Compound, Case, Method, Remark, ε(+2/0) above the β-Ga2O3 valence band maximum [eV]
an O vacancy near the interface of amorphous Al2O3 on β-Ga2O3(-201), "3.1 Å into the β-Ga2O3 from interface 2, at a site bonded to 3 Ga", TASK, one site in one model; the same calculation in HSE06 missed its lab check, 2.58